isotropic Eliashberg theory in PBEsol, with spin-orbit coupling run on Bi2Pb2Pd (P4/nmm, tetragonal) finished: superconducting temperature by isotropic Eliashberg theory, with spin-orbit coupling = 5.5 K
isotropic Eliashberg theory in PBEsol, with spin-orbit coupling run on TlBi2 (P6/mmm) finished: superconducting temperature by isotropic Eliashberg theory, with spin-orbit coupling = 5.5 K